DFT results

Q: What does r2SCAN+rVV10 give for BMe3 adsorbed on hydroxylated anatase TiO2(001), with 4.7 terminal OH per nm² (coverage 0.78 per nm², intact) (remark: the real surface's reconstruction is left out)?
A: The shortest B_ads–O_surf bond distance is 1.71 Å and the largest change in B-C bond length on adsorption is 0.047 Å.

Q: What does r2SCAN+rVV10 give for BCl3 on amorphous Si2N2O with 1.7 NH2/nm², 3.4 OH/nm² and 3.4 NH/nm² (coverage 0.85 per nm², intact) (remark: one small patch, and a learned potential made the glass; the surface is metastable, as it has a lower form; a bond of the surface opens)?
A: The shortest B_ads–O_surf bond distance is 1.40 Å, the N-H(surf)···Cl hydrogen bond length (shortest, H···Cl) is 2.11 Å and the largest change in B-Cl bond length on adsorption is 0.210 Å.

Q: What does r2SCAN+rVV10 give for BBr3/hydroxylated α-Al2O3(0001), bridging OH density 15.3 nm⁻² (coverage 0.73 per nm², intact) (remark: a bond of the surface opens)?
A: The shortest B_ads–O_surf bond distance is 1.45 Å, the O-H(surf)···Br hydrogen bond length (shortest, H···Br) is 2.22 Å and the largest change in B-Br bond length on adsorption is 0.170 Å.